According to transition-state theory on PBE0-D3(BJ)//ωB97M-V, the gas-phase reaction In(OiPr) → InH + Me2CO (remark: not checked against measurements; the saddle lies below the separated products) has a log10 of the high-pressure-limit rate constant in s⁻¹ at 200 °C of 0.2 and a log10 of the high-pressure-limit rate constant in s⁻¹ at 300 °C of 2.5.